Q: What does PBEsol give for a neutral Al monovacancy (next to 5 Ag and 7 Al) in monoclinic Ag3Al5 (P2/m) (32-atom supercell)?
A: The average DOS within approximately ±0.4 eV of the Fermi level is 0.329 states/eV per atom.

Task: estimate the HSE12s result for a neutral P self-interstitial in rhombohedral Ba2Pd6SiP (R-3m) (30-atom supercell).
Answer: average DOS within approximately ±0.4 eV of the Fermi level 0.274 states/eV per atom

Task: estimate the PBEsol result for a neutral Mg monovacancy in tetragonal MgNbPd6 (P4/mmm) (32-atom supercell).
Answer: average DOS within approximately ±0.4 eV of the Fermi level 0.684 states/eV per atom

Task: estimate the HSE06 result for a neutral In-on-Mg antisite (site 3 of 5) in Mg12In3Ga (P4/mmm) (32-atom cell).
Answer: average DOS within approximately ±0.4 eV of the Fermi level 0.339 states/eV per atom

Q: What does HSE06 give for a neutral Te monovacancy in monoclinic Y4C2Te (P21/m) (28-atom supercell)?
A: The average DOS within approximately ±0.4 eV of the Fermi level is 0.428 states/eV per atom.

Task: estimate the HSE06 result for Ti-site Zr in tetragonal Ti2TaMn (P4/mmm) (1 out of 16).
Answer: average DOS within approximately ±0.4 eV of the Fermi level 0.589 states/eV per atom

Q: What does HISS give for Ga-site Ge (site 2 of 5) in triclinic ZnIn4Ga5 (P1) (1 out of 15)?
A: The average DOS within approximately ±0.4 eV of the Fermi level is 0.325 states/eV per atom.

Q: What does vdW-DF2 give for In substituting for Au (site 1 of 2) in Pd12Au3Sb (P4/mmm) (1 in 6)?
A: The average DOS within approximately ±0.4 eV of the Fermi level is 0.926 states/eV per atom.

Q: What does MS-PBEl give for Te-site As (site 1 of 2) in trigonal Hf5S2Se6Te2 (P3m1) (1 out of 6)?
A: The average DOS within approximately ±0.4 eV of the Fermi level is 0.146 states/eV per atom.

Q: What does r2SCAN+D3(BJ)-ATM+SOC give for Mg-site In in cubic Ca4MgAu (F-43m) (1 out of 4)?
A: The average DOS within approximately ±0.4 eV of the Fermi level is 0.803 states/eV per atom.

Task: estimate the PBEsol result for As substituting for Si (site 3 of 5) in NbW4Si10 (I4/mmm) (5% As).
Answer: average DOS within approximately ±0.4 eV of the Fermi level 0.203 states/eV per atom

Q: What does PBEsol give for tetragonal LaZn2Al2 (I4/mmm)?
A: The average DOS within approximately ±0.4 eV of the Fermi level is 0.322 states/eV per atom.